Computed values

formula & case & theory & remark & result \\
\hline
pristine Co(0001) & surface Co atom (bonded to 9 Co, and to C of the adsorbate; 0.1 Å above the adsorbate-free surface's top heavy atom; one of 5 alike) beside the adsorbed product of the step Ru(dmbd)(CO)3 → Ru(dmbd)(CO)2* + CO* (dmbd = 2,3-dimethylbutadiene), surface coverage 1.19 nm⁻² & r²SCAN on r²SCAN+rVV10 geometries & the product may have lower forms & Bader charge of Co (ground state) 0.09 e; Bader charge of Co (with the core hole, counting its charge) -0.01 e; local spin moment of Co (ground state) 1.60 μB; local spin moment of Co (with the core hole) 0.33 μB; range of the initial-state Co 2p3/2 shifts over the like atoms (highest less lowest) 0.05 eV \\
CoSi$_{2}$(111) without adsorbates, its outer trilayer consisting of one Co plane between two Si planes & surface Co atom (bonded to 7 Si, and to Al of the adsorbate; 0.6 Å below the adsorbate-free surface's top heavy atom) beside reacted AlMe2(OiPr) (split into C4H10AlO (on Co and Si) and CH3 (on Si)), surface coverage 0.91 nm⁻² & r²SCAN on r²SCAN+rVV10 geometries & other products may be lower & Bader charge of Co (ground state) -1.65 e; Bader charge of Co (with the core hole, counting its charge) -1.23 e \\